We ran r2SCAN+rVV10 on a free-standing (101) film of 6 cation layers cut from anatase (I41/amd) TiO2 (2×1 cell, bare, doped with 2 In for Ti and 1 O vacancy per 39 Å² cell, dopants in the outermost cation layer) (remark: not checked against measurements; the k-mesh can miss a band edge) and found that its ionisation energy (face near the dopants) is 7.07 eV, its ionisation energy (far face) is 7.67 eV, its electron affinity (face near the dopants) is 4.45 eV, its electron affinity (far face) is 5.05 eV and its computed band gap (counting any surface states) is 2.62 eV.
When a Zn atom (bonded to 4 O; 3.70 Å from the defect) at an O vacancy holding one H (charge +1; as H on metal; the missing O was bonded to 1 In and 3 Zn; nearest metals Zn at 2.0 Å, Zn at 2.1 Å, In at 2.4 Å, Zn at 2.8 Å and Zn at 3.4 Å) in amorphous InZnO_x (In/Zn = 1/3) is calculated with r²SCAN (remark: such values missed their lab check; a learned potential made the glass), the quadrupole coupling C_Q of ⁶⁷Zn is 12.7 MHz and the field-gradient asymmetry η is 0.51.
We ran r²SCAN on an O atom (bonded to 3 In and 1 Ga; 2.87 Å from the defect) at an O vacancy (charge 0; the missing O was bonded to 1 In, 1 Ga and 1 Zn; nearest metals Zn at 1.5 Å, In at 1.6 Å, Ga at 2.6 Å, Ga at 3.3 Å and In at 3.7 Å) in a-InGaZnO₄ (cooling rate 3 K/ps) (remark: not checked against measurements; a learned potential made the glass; with the core hole its sign may differ) and found that its initial-state O 1s binding-energy shift (relative to its element's mean in the defect-free film) is -0.07 eV and its initial-state O 1s binding-energy shift (relative to the same atom without the defect) is -0.13 eV.
We ran GGA-PBEsol on diffusion of the Ni self-interstitial along the coincidence interface of Si-terminated NiSi2(111) with O-terminated α-quartz SiO2(0001) (periodic interface cell with 7:4 surface cells, 19.1° between the lattices, SiO₂ strain 2.4% × 2.4%) (remark: the same calculation in r2SCAN missed its lab check; an idealized interface) and found that its segregation energy from the same defect in bulk NiSi2 (negative if bound) is -1.39 eV.
When a surface O atom (bonded to Si, and to Hf of the adsorbate; 0.3 Å below the adsorbate-free surface's top heavy atom) beside the adsorbed product of the step O-HfCl3* + H → O-HfCl2* + HCl (earlier: HfCl4 binds at O-H and loses Cl as HCl) on SiO₂(101) (α-cristobalite, single SiOH: 4.9 nm⁻²) (at a coverage of 0.61/nm²) is calculated with HSE06 ΔSCF on r2SCAN+rVV10 geometries (remark: its lab check passed, but had no case like this; the product may have lower forms), the core-level O 1s binding energy (from the vacuum level of the adsorbate-free surface, calibrated to one measured line) is 536.89 eV and the core-level O 1s binding-energy shift (relative to the substrate's own line) is -1.06 eV.
We ran r²SCAN on an In atom (bonded to 5 O; 3.80 Å from the defect) at interstitial H (charge -1; as H on metal; nearest metals In at 2.1 Å, In at 2.2 Å, In at 2.4 Å, In at 2.5 Å and In at 3.2 Å) in amorphous In₂O₃ (remark: not checked against measurements; a learned potential made the glass; usually not the lowest form at this charge; includes a lasting rearrangement of the glass; without the cell's charged background, about 0.2 eV higher per unit of positive charge; with the core hole its sign may differ) and found that its initial-state In 1s binding-energy shift (relative to its element's mean in the defect-free film) is -0.19 eV and its initial-state In 1s binding-energy shift (relative to the same atom without the defect) is -0.49 eV.
When an O atom (bonded to 2 Ga and 2 Zn; 2.99 Å from the defect) at an O vacancy with one H 2.1 Å away (charge -1; as H on metal; the missing O was bonded to 1 In, 1 Ga and 1 Zn; the metals nearest to the vacant site are Zn at 1.5 Å, Ga at 1.6 Å, In at 2.4 Å, Ga at 3.1 Å and Zn at 3.3 Å) in a-InGaZnO (In:Ga:Zn = 1:3:2) is calculated with r²SCAN (remark: such values missed their lab check; a learned potential made the glass; the structure isn't a minimum in HSE06; metals trap two of the electrons, and in HSE06 such forms are almost never as stable as charge +1), the quadrupole coupling C_Q of ¹⁷O is -1.82 MHz and the field-gradient asymmetry η is 0.64.
When the reaction Si3H8* → SiH3SiH2SiH2* + H* on Si-terminated CoSi2(111) precovered with 2.7 Me-amd per nm² (1.49 nm² cell, Me-amd: N,N'-dimethylacetamidinate) is calculated with r2SCAN+rVV10//rev-vdW-DF2 (remark: the same calculation in rev-vdW-DF2 missed its lab check on clean surfaces' barriers; the layer has a lower arrangement that the search missed), the activation barrier from the adsorbed reactant is 0.65 eV and the energy of the transition state relative to the gas-phase reactant is 0.14 eV.
When Sb2Te3 (R-3m) (tetradymite structure, in shear on (0001) along [2-1-10], other stresses relaxed) is calculated with r2SCAN+rVV10, the gap between the layers (at 0% shear strain) is 2.976 Å, the gap between the layers (at 1.4% shear strain) is 2.979 Å, the gap between the layers (at 2.4% shear strain) is 2.997 Å, the gap between the layers (at 3% shear strain) is 3.012 Å, the gap between the layers (at 3.5% shear strain) is 3.020 Å and the gap between the layers (at 4.4% shear strain) is 3.048 Å.
We ran PW6B95-D3(BJ)//ωB97X-D3(BJ) on the reactant complex of the gas-phase ligand exchange MoO2F2 + Al(N(CH3)2)3 → MoO2(N(CH3)2)F + Al(N(CH3)2)2F (multiplicity: singlet) (remark: not checked against measurements) and found that its enthalpy at 298 K relative to the separated reactants is -156.7 kJ/mol.
When one CO2 molecule in BSG (Si₃₀B₈O₇₂, B:Si = 4:15) is calculated with rev-vdW-DF2 on r2SCAN+rVV10 geometries (remark: not checked against measurements; the glass is a bond-switching model; in some cells a lower site may be missing), the solution energy at the lowest site (from the free gas, negative if bound, median over 5 cells) is -0.39 eV.
We ran HSE on Hg substituting for Sn in cassiterite (SnO₂) (charge -1, spin 1/2, about C2h symmetry, nucleus: Sn with 6 O at 2.03 to 2.08 Å, 3.72 Å from the atom with the most spin, mean of 2 alike) and found that its net spin on the atom (in its Voronoi cell) is 0.000 electrons, its net s spin on the atom (in its PAW sphere) is -0.001 electrons, its net d spin on the atom (in its PAW sphere) is 0.002 electrons and its net f spin on the atom (in its PAW sphere) is 0.001 electrons.